Calculated properties

ScNiGa2 (Cmcm), (010) surface, 14.2 Å film | HSE06 | calculated E$_{gap}$ 0.0 eV
tetragonal BaPt$_4$Si$_4$ (100) (I4/m), 12.7-Å-thick slab | PBEsol | DOS near E$_F$ (about ±0.2 eV) 0.381 states/eV per atom
tetragonal ThRuSi$_3$ (100) (I4mm), 8.4-Å-thick slab | HSE06 | work function Φ 4.0 eV
rhombohedral Ti$_6$CSb (R-3) | r²SCAN | DOS near E$_F$ (about ±0.4 eV) 0.723 states/eV per atom
trigonal Mg$_4$TaNbO$_9$ (P3c1) | HSE06 | excess enthalpy over a mechanical mixture of P-3c1 Mg$_4$Ta$_2$O$_9$ and P-3c1 Mg$_4$Nb$_2$O$_9$ -0.404 meV atom⁻¹
cubic TaFe$_4$In (F-43m), Ta$_{Fe}^{×}$, pure-element reservoirs, 24-atom supercell | PET-OMat-S (machine-learned potential) | defect formation energy 1.0 eV
rhombohedral Ni$_3$InSnSe$_2$ (R-3m), V$_{Se}^{×}$, pure-element reservoirs, 28-atom supercell | r²SCAN+SOC | defect formation energy 2.2 eV
rhombohedral Ta$_6$Ru$_7$ (R-3m), V$_{Ru}^{×}$ (6-fold site), 52-site supercell | r²SCAN | average outward movement of the atoms coordinating the defect site -0.223 angstrom | maximum displacement of a host atom from its unrelaxed position 0.240 angstrom
rhombohedral ZrV$_3$C$_4$ (R-3m) | PET-MAD-S 1.6 (machine-learned potential) (remark: without LO-TO splitting) | top zone-centre optical mode 752 cm^-1
Rb2AsOF5 (I4mm) | PBEsol | atomic volume 17 Å³ per atom
monoclinic Zr$_5$NbC$_6$ (C2/m), B$_{i}^{×}$, 36-site supercell | r²SCAN | maximum displacement of a host atom from its unrelaxed position 0.454 angstrom
monoclinic Ag$_3$Cu$_4$ (010) (Cm), 6.9-Å-thick slab | r²SCAN+D3(BJ)-ATM+SOC (remark: doubtful: it includes the strain energy of another functional's geometry) | γ$_{surf}$ 1.6 J/m^2